| compound | space group | theory | remark | mixing enthalpy with respect to Cmmm Mg2LuB6 and Cmmm Ag2LuB6 [meV atom⁻¹] |
|---|---|---|---|---|
| LuAgMgB6 | Amm2 | revPBE | doubtful: it includes the strain energy of another functional's geometry | 2.358 |